Computed values

iron cluster (n = 4) on a bare RuO2(110) substrate, lowest form found, unreacted with the surface
functional: r2SCAN+rVV10
remark: this method missed its lab check; the slab's magnetism may be an artefact
E_b/n relative to isolated adatoms (positive = attractive): 0.21 eV
excess energy per atom relative to the bulk metal: 0.52 eV
energy released per atom on forming the adsorbed cluster from free gas-phase atoms (positive if exothermic): 4.36 eV
energy cost of dividing into two surface-bound clusters with 2 and 2 atoms: 0.60 eV

CH4 adsorbed on the clean Ru(10-10) surface, coverage 1.09 per nm², intact
functional: vdW-DF2
remark: the same calculation in r2SCAN+rVV10 missed its lab check
E_ads (negative for stable adsorption): -0.15 eV

AlH(CH2CHCH2) on the Al-terminated (10-11) surface of Ni2Al3
functional: r2SCAN+rVV10//rev-vdW-DF2
remark: the same calculation in rev-vdW-DF2 missed its lab check
formation energy referenced to solid Al and gas-phase CH4 and H2: 1.88 eV

2H-WSe2 (P63/mmc), O_{Se}-V_{W} complex, 2H polytype, at the measured lattice, charge -2, C1 but nearly Cs symmetry
functional: hybrid DFT (HSE06)
remark: the ground state's spin is unsure
mean O–W distance over 2 neighbors of the defect O atom in a 72-site cell with one k-point: 1.943 Å

dissociation of WOF4* into WOF3* and F* on the Si-terminated (112) surface of tetragonal WSi2 precovered with 14.5 F atoms/nm², 1.24 nm² cell
functional: RPBE//rev-vdW-DF2
remark: the layer has a lower arrangement that the search missed; the surface itself rearranges; the layer rearranges into a higher form than its reference, and a lower one may exist; may include a further rebuilding of the surface; it binds differently on the clean surface; the clean surface's value is doubtful
transition-state destabilization relative to the clean surface, both energies referenced to the gas (positive = less stable): 2.44 eV

Sb on Si's site near the interface of nitrided SiO2 on the polar faces of 4H-SiC, 3.1 Å into the 4H-SiC from interface 1, the Si face, (0001), of 4H-SiC against nitrided SiO2
functional: hybrid DFT (HSE06)
remark: one site in one model; shallow levels aren't counted
equilibrium defect charge at E_F − E_V = 0, referenced to the 4H-SiC valence band: 1 e
most stable charge state when E_F lies at the CBM of 4H-SiC: -1 e

amorphous gallium-zinc oxide (1:1 Ga:Zn), O atom (bonded to 2 Ga and 1 Zn; 2.66 Å from the defect) at an O vacancy holding two H (charge +2; as one H on metal and a hydroxyl; the missing O was bonded to 2 Ga and 1 Zn; nearest metals Ga at 1.7 Å, Ga at 1.9 Å, Zn at 2.3 Å, Zn at 2.7 Å and Ga at 3.4 Å)
functional: DFT (r2SCAN)
remark: such values missed their lab check; a learned potential made the glass
¹⁷O quadrupolar coupling constant C_Q: 4.48 MHz
quadrupolar asymmetry parameter η_Q: 0.67

amorphous multicomponent oxide with In, Ga and Zn cations in a mole ratio of 1:3:6, O atom (bonded to 1 In and 3 Zn at 1.89 to 2.23 Å), defect-free, quenched sample 5
functional: r2SCAN with semicore states
remark: such values missed their lab check; a learned potential made the glass
¹⁷O quadrupolar coupling constant C_Q: -1.14 MHz